r2SCAN predicts that Cd2Al (space group P-62m) has a formation enthalpy of 0.18 eV/atom. r2SCAN predicts that BeCu$_{2}$SiS$_{4}$ (space group No. 121) has a softest optical mode frequency at q = 0 (negative if unstable) of 109.5 cm⁻¹, a directionally averaged lattice thermal conductivity κ$_{L}$ at room temperature of 9.545 W/m-K, a κ$_{lat}$ ⊥ c at room temperature of 10.13 W/m-K, a c-axis lattice thermal conductivity at room temperature of 8.365 W/m-K and an average κ$_{L}$ at room temperature (isotopically pure) of 9.646 W/m-K. PET-OMat-S (machine-learned potential) predicts that La$_{2}$Mn$_{2}$O$_{3}$S$_{2}$ (space group No. 139) has a G$_{H}$ of 40.56 GPa, an E$_{VRH}$ of 103.8 GPa, a polycrystalline Poisson's ratio ν (Hill average) of 0.280, a polycrystalline longitudinal sound velocity of 5.017 km s⁻¹, a transverse elastic wave velocity in the polycrystal of 2.773 km s⁻¹ and a θ$_{D}$^el of 354.4 K. r2SCAN predicts that Al$_{2}$ZrO$_{5}$ (space group No. 63) ((001) plane strained biaxially by -1%) has a softest optical mode frequency at q = 0 (negative if unstable) of -73.22 cm⁻¹, an ε$_{∞}$ (isotropic average) of 3.437 and a direction-averaged n(0) of 1.854. SCAN+rVV10 predicts that Mg$_{6}$Al$_{2}$N (space group No. 225) has a calculated band gap of 0.00 eV. PBEsol gives MgCd2HgSe4 (space group Pmm2) a G$_{H}$ of 14.95 GPa, an E$_{VRH}$ of 40.82 GPa, a polycrystalline Poisson's ratio ν (Hill average) of 0.365, a polycrystalline longitudinal sound velocity of 3.506 km s⁻¹ and a transverse elastic wave velocity in the polycrystal of 1.617 km s⁻¹. PBEsol gives ordered In$_{0.5}$GaAl$_{1.5}$As$_{2}$Bi (space group No. 8) a volume of 26.4 A^3/atom. SevenNet-0 (machine-learned potential) predicts that FeNi$_{7}$ (space group No. 225) (remark: without LO-TO splitting) has a highest optical phonon frequency at Γ of 327 cm⁻¹. r2SCAN predicts that ordered YCo$_{2}$Al$_{0.5}$Ga$_{1.5}$ (space group No. 38) has a volume of 15.9 A^3/atom. In the lab, SrMoO4 (I41/a) shows a density of 4.662 g/cm³ (298 K). r2SCAN gives strontium molybdate (space group No. 15) a crystal density of 4.716 g/cm^3, an avg. NN distance r$_{NN}$ of 1.918 Å, a lattice parameter a of 11.92 Å, a lattice constant b of 5.783 Å, a unit cell dimension c of 5.783 Å and a lattice parameter β (conventional cell) of 119.0 degrees. r2SCAN predicts that Rh3Ir (space group Pm-3m) (-1.5% uniaxial strain along [001]) has a crystal density of 15.12 g/cm^3, an avg. NN distance r$_{NN}$ of 2.680 Å, a shortest Ir–neighbor distance in the first coordination shell of 2.680 Å, a longest Ir–neighbour distance in the first coordination sphere of 2.707 Å and a mean transverse strain ε$_{trans}$ of 0.471 %. MACE-MPA-0+D3(BJ) (machine-learned potential) predicts that NaGaSTe (space group No. 9) (remark: doubtful: it relaxed to a cell whose proportions differ from the given one's by over 8%) has a formation enthalpy of -0.80 eV/atom.